Computed values

Hg₄CdSeTe₄ in I4̄
functional: SevenNet-l3i5 (machine-learned potential)
formation energy: -0.2 eV/atom

WHf₃S₄Te₄ in P3m1, at the lattice parameters of WMo₃S₄Te₄
functional: DFT-HSE06
calculated band gap: 0.0 eV

MgCd₄Se₂Te₃ in I4̄m2
functional: DFT-PBEsol
hole mass (harmonic mean over directions): 0.191 m_e

Sb₄Se₃Te₃, 2D form, ε_biax = +1.5% in plane
functional: DFT (LDA)
remark: doubtful: the gap is so narrow that the bands may be inverted
hole mass (harmonic mean over directions): 0.461 m_e

ZnSnO₃ in R32
functional: PBEsol+D3
electron effective mass: 0.18 m_e

Ta₂NbBiO₁₀ in Pm
functional: PET-OMAD-S (machine-learned potential)
remark: without LO-TO splitting
highest zone-center phonon: 865 cm-1

κ-Fe₃AlC in Pm3̄m, -0.75% biaxial strain parallel to (110)
functional: DFT-PBEsol
spin polarisation near the Fermi level: -39.67 %
energy relative to the unstrained cell: 1.614 meV/atom

NbMoS2Se2 in P3m1, -1.2% biaxial strain in the (0001) plane
functional: DFT (LDA)
density of states within about 0.2 eV of the Fermi level: 0.466 states/eV per atom